Calculated properties

Crystal; Symmetry; Theory; Remark; E_form [eV atom⁻¹]; experimental value
Ta3Co4Ge4; No. 71; GGA-PBEsol; -; -0.37; -
Mo5Cu; C2/m; r²SCAN+rVV10; doubtful: it includes the strain energy of another functional's geometry; 0.33; -
ordered LaAl0.75In0.25O3; No. 2; GGA-PBEsol; -; -3.20; -
HgZnSe2; Pmc21; GGA-PBEsol; -; -0.43; -
LaPd4Ga; No. 65; LDA; doubtful: it includes the strain energy of another functional's geometry; -0.79; -
BaBi; P63/mmc; vdW-DF-C09; -; -0.96; -
SnGeSi4; P-3m1; BLYP; doubtful: it includes the strain energy of another functional's geometry; 0.13; -
CaZrTi2O7; No. 5; r²SCAN; -; -3.49; CaZrTi2O7 (zirconolite, C2/c): formation enthalpy -3.4992 eV/atom (298.15 K, oxide melt solution calorimetry)
ordered Mg0.4Zn0.6S0.8Te0.2; No. 160; LDA; -; -0.98; -
Au4Ag2Sn3; C2/m; vdW-DF-cx; doubtful: it relaxed to a cell whose proportions differ from the given one's by over 8%; -0.05; -
KGa6; No. 221; GGA-PBEsol; -; 0.08; -
Mn2Pt3Pd3; No. 1; r²SCAN; doubtful: it includes the strain energy of another functional's geometry; -0.28; -
MnNi5; No. 65; MACE-MPA-0 (machine-learned potential); -; -0.07; -
Mo4Cr; No. 87; PET-OMat-S (machine-learned potential); -; 0.05; -
CsGeO6Br; No. 149; GGA-PBEsol; doubtful: two programs disagree under PBEsol; -0.78; -
Sn4CdTe5; No. 187; PET-MAD-S 1.6 (machine-learned potential); -; -0.17; -
Pb3Si2O7; No. 167; SevenNet-0 (machine-learned potential); -; -2.05; -
Y3IrCuNiAl3; No. 189; HSE06; doubtful: it includes the strain energy of another functional's geometry; -0.72; -
Ba2CuInO3S; No. 129; GGA-PBEsol; -; -1.87; -
AuAlOSe; No. 129; RPA@r²SCAN; -; -1.01; -
Y3LuSc2O9; No. 156; GGA-PBEsol; -; -3.58; -
Mn2FeZn3; No. 123; SevenNet-l3i5 (machine-learned potential); not the ground state; 0.04; -
CuS; P63/mmc; WC; doubtful: it includes the strain energy of another functional's geometry; -0.11; CuS (hexagonal, P63/mmc): formation enthalpy -53 kJ/mol, or -0.275 eV/atom
In4GaSb2As3; Cm; GAM; -; -0.11; -